Compound  Space group  Case  Functional  E_vac − E_CBM [eV]
Pd3NiSe8  C2/m  sheet, 1 layer  rVV10  5.0